DFT results

When Hf3TiO8 in C2/m, monoclinic (-1.6% biaxial strain in the (001) plane) is calculated with GGA-PBEsol, the static dielectric constant κ is 60.6.

We ran MACE-MPA-0 (machine-learned potential) on AuGeAs2 in C2/m, monoclinic (+3% biaxial strain in the (100) plane, other dimensions held) and found that its strain energy is 15.09 meV/atom and its average of the two in-plane principal stresses (tension taken as positive) is 3.557 GPa.

We ran r²SCAN on VAl2W3 in P4/mmm, tetragonal and found that its volume per atom is 14.9 Å3/atom.

We ran r²SCAN on CsTlCu2Br3Cl in P1 (-1.2% biaxial strain in the (001) plane) and found that its cell length a is 6.669 Å, its cell length b is 6.960 Å, its c lattice constant is 7.221 Å, its ρ is 4.545 g/cm³, its average nearest-neighbor distance is 2.473 Å and its minimum first-shell coordination distance d_min of Cl is 2.125 Å.

We ran HSE on LiHF in C2/m and found that its calculated lowest direct band-gap energy E_dir is 9.372 eV.

When WReTeSe3 in Pmn21, orthorhombic is calculated with SCAN (remark: doubtful: it includes the strain energy of another functional's geometry), the E_form is -0.17 eV atom⁻¹.

We ran GGA-PBEsol on Ca2Ga3 in Immm, orthorhombic and found that its aggregate compressional wave velocity V_P is 4.463 km/s, its polycrystalline transverse sound velocity is 2.567 km/s and its Debye temperature Θ_D from the average sound velocity is 300.9 K.

We ran GGA-PBEsol on Na2AgF3 in Immm, orthorhombic and found that its calculated electronic band gap is 1.24 eV.

We ran GGA-PBEsol on LiAgGa2Te4 in I-4, tetragonal (remark: doubtful) and found that its static dielectric constant κ is 11.8.

When GaSc4InN6 in P3m1, trigonal is calculated with r²SCAN, the ρ is 5.515 g/cm³, the average nearest-neighbor distance is 2.227 Å, the cell length a is 3.176 Å, the c lattice constant is 15.46 Å and the avg. NN distance at the Ga site (6 neighbors) is 2.176 Å.

When Sc3Al2N5 in Immm is calculated with r²SCAN, the calculated lowest direct band-gap energy E_dir is 1.516 eV.

When Nb4Mn in I4/m is calculated with HSE, the calculated electronic band gap is 0.00 eV.

We ran LDA on ZnSi3 in P-6m2, hexagonal and found that its E_form is 0.36 eV atom⁻¹.

When CaAuLi in Imm2, orthorhombic (at 4.5 GPa) is calculated with BEEF-vdW, the volume per atom is 20.8 Å3/atom.

When Sc3GaSe4Te2 in C2, monoclinic is calculated with GGA-PBEsol (remark: doubtful: the cell and its end members may not have kept one structure), the ΔH_mix relative to Sc2Se2Te (Immm) and Ga2Se2Te (Immm) is 50.01 meV/atom.

We ran PBEsol+SOC on Hf2VPd2 in I4/mmm and found that its calculated electronic band gap is 0.00 eV.